Computed values

a free-standing (001) film of 12 cation layers cut from polar orthorhombic (Pca21) HfO2, polar axis c, bare, faces named by its polarization as cut | r2SCAN+rVV10 (remark: not checked against measurements; the film left that phase as it relaxed, and what it became depends on the search; the phase may yet survive in DFT; a lower form may have been missed) | excess stress per surface in the direction of the 5.01 Å cell edge (positive values tensile) -2.93 N/m | excess in-plane normal force per unit width per face perpendicular to the 5.01 Å cell edge (positive in tension) 7.07 N/m | magnitude of the excess shear stress per face along the 5.01 Å cell edge 5.06 N/m